compound & symmetry & system & method & remark & result & observed \\
\hline
BaCuInF7 & No. 15 & - & r2SCAN & - & cell volume per atom 14.2 Å^3/atom & - \\
CaMgZnAs2 & No. 156 & temperature: 300 & r2SCAN & - & lattice thermal conductivity along [001] at 300 K obtained by solving the BTE with r2SCAN force constants 3.27 W/(m K) & - \\
PtVO3 & No. 2 & - & r²SCAN+U & - & net magnetization 0.00 μB per atom & - \\
UMn & No. 227 & - & r²SCAN, Reuss's bound at 300 K & - & r2SCAN Reuss-averaged bulk modulus at 300 K 87.1 GPa & - \\
Hf2TiO6 & C2/c & - & r2SCAN & - & cell volume per atom 11.3 Å^3/atom & - \\
AgMg2GaS4 & No. 121 & temperature: 600, carriers: holes, doping: 19 & r2SCAN & - & input longitudinal modulus for the AMSET calculation 91 GPa & - \\
ordered Ag2Te0.5Se2.5 & No. 6 & (100)-oriented surface & r²SCAN+rVV10 & - & γ_surf 0.45 J/m^2 & - \\
sulvanite-type Cu3NbSe4 & - & (111)-oriented surface & r2SCAN & may be polar & γ_surf 0.65 J/m^2 & - \\
TaMo2B2 & P4/mbm & - & r2SCAN & - & net magnetization 0.00 μB per atom & - \\
chalcopyrite ZnSnAs2 & No. 122 & - & rev-vdW-DF2 & - & ρ 5.38 g cm⁻³; energy relative to competing phases -58 meV atom⁻¹; DOS at the Fermi level 0.00 per eV per atom & density = 5.53 g/cm³ (298 K, pycnometry) \\
Ca3ZnGe3 & No. 44 & - & r²SCAN, harmonic & - & r2SCAN frequency of the lowest optical mode at Γ (negative values denote imaginary frequencies) 63 cm^-1; r2SCAN wavenumber of the highest optical mode at Γ excluding the non-analytical term 262 cm^-1; lowest r2SCAN phonon frequency at zone-boundary points q = G/2 (negative if imaginary) 38 cm^-1; largest-magnitude imaginary frequency in the r2SCAN phonon spectrum (shown as negative, 0 if none) 0 cm^-1; phonon cutoff frequency from r2SCAN 264 cm^-1; ⟨ω_ph⟩ (r2SCAN) 149 cm^-1 & - \\
Ca10As4O3 & No. 139 & - & r²SCAN+rVV10 & - & cell volume per atom 21.0 Å^3/atom & - \\
Mg2NiTa2O8 & C2/m & (20-1) surface & r2SCAN & - & γ_surf 0.83 J/m^2 & - \\
SrZnOSe & No. 186 & (10-10)-oriented surface & r²SCAN+rVV10 & - & E_vac − E_VBM 5.12 eV & - \\
Th4Ge3S & No. 139 & - & r2SCAN & - & photon-energy span of the hyperbolic band 0.00 eV; C* (CIE L*C*h) 3; lightness in CIE L*a*b* colour space 70; a* 3; CIELAB b* -1; lowest plasma energy E_p over electric-field directions 3.12 eV & - \\
Sc3Cu4Ge4 & No. 71 & - & r2SCAN & - & ρ 6.52 g cm⁻³; energy relative to competing phases -35 meV atom⁻¹; cohesive energy 4.54 eV per atom; DOS at the Fermi level 0.20 per eV per atom & - \\
KNdO2 & No. 166 & - & an optimally tuned hybrid & 4f levels left out & calculated energy gap 6.04 eV & - \\
Bi3AlS6 & No. 11 & - & r²SCAN+rVV10 & - & cell volume per atom 24.3 Å^3/atom & - \\
Li4Sn3V5O16 & No. 1 & - & r2SCAN & - & net magnetization 0.00 μB per atom & - \\
Sc2BiTe & No. 57 & - & Ziman's formula (on r²SCAN's electron-phonon coupling, with PBEsol's spin-orbit correction) & - & temperature coefficient of the phonon-limited resistivity at 300 K (r2SCAN, with any spin-orbit correction) 0.365 % per K & - \\
MoIr2 & No. 62 & - & r2SCAN & - & second-highest principal plasma energy divided by the highest 0.82; solar absorptance of a flat surface 36 %; light transmittance τ_v of a layer of thickness 10 nm under daylight illumination 9 %; −ε′/ε″ (532 nm) 0.00; R(532 nm) 62 %; reflectance contrast between polarisations at 532 nm 5 points & - \\
CuCdF4 & No. 140 & - & Boltzmann equation in the hybrid HSE06 & - & coherence (tunnelling) conductivity normalised to total κ_L at 300 K (HSE06 + BTE) 18.62 %; mean fractional phonon linewidth ⟨Γ/ω⟩ at T = 300 K from HSE06 5.4 % & - \\
NaBeAs & P63/mmc & - & strained cells' stresses (r²SCAN+rVV10) & - & input longitudinal modulus for the AMSET calculation 101 GPa & - \\
HgCdSn2Sb4 & No. 82 & - & HSE06, intrinsic part, bands filled at 300 K & - & spin Hall conductivity (HSE06) 11 ħ/e S/cm; σ_SH (HSE06, spin ∥ spin current) 17 ħ/e S/cm & - \\
K2BaO2 & P-3m1 & - & r²SCAN+rVV10 & - & ΔE_f -1.82 eV per atom & - \\
chalcopyrite LiAlTe2 & - & - & a model fitted to full electron-phonon transport (PBEsol, on bands fitted to HSE06's, with spin-orbit coupling) & - & maximum n-type power factor (direction-averaged, from a model fitted to full matrix elements) 6.9 μW/(cm K²) & - \\
Na7Cd2 & No. 164 & (10-13)-oriented surface & r²SCAN+rVV10 & - & γ_surf 0.37 J/m^2 & - \\
SnSeS & No. 14 & temperature: 300, mass of: Sn, mass: 72.6 & Boltzmann equation in r²SCAN+rVV10, with Sn's mass set to 72.6 & - & orientation-averaged phonon thermal conductivity at 300 K from the Boltzmann transport equation using r²SCAN and a modified mass for one element 1.33 W/(m K); maximum directional κ_L at 300 K from the r2SCAN phonon Boltzmann transport equation with one element's mass modified 1.98 W/(m K); minimum over directions of the lattice thermal conductivity κ_l at 300 K from r2SCAN Boltzmann transport with mass substitution on one element 0.83 W/(m K); lattice thermal conductivity anisotropy κ_max/κ_min at 300 K with one element's mass changed (BTE, r2SCAN) 2.39; r2SCAN BTE isotope-pure κ_ph at T = 300 K, averaged over directions, with one element assigned a different mass 1.35 W/(m K); mean relative phonon linewidth at 300 K (BTE, r2SCAN, one element's mass changed) 1.77 % & - \\
AgZn2GaSe4 & I-42m & - & phonons at Γ and the response to a field (r²SCAN) & - & static dielectric constant ε_s (AMSET input) 10.0; effective polar-mode energy E_po 29 meV & - \\
Zn2OSe & I-42d & - & r2SCAN & - & largest principal value of the r2SCAN BTE lattice thermal conductivity tensor at 300 K 12.27 W/(m K) & - \\
Pt5HgP & No. 123 & - & r2SCAN & - & second-highest principal plasma energy divided by the highest 1; solar absorptance of a flat surface 37 %; light transmittance τ_v of a layer of thickness 10 nm under daylight illumination 17 %; −ε′/ε″ (633 nm) 0.11; R(633 nm) 62 %; reflectance contrast between polarisations at 633 nm 5 points & - \\
Hf2CdC & No. 194 & - & r2SCAN & - & ρ 11.40 g cm⁻³; cohesive energy 5.99 eV per atom; DOS at the Fermi level 0.381 per eV per atom & - \\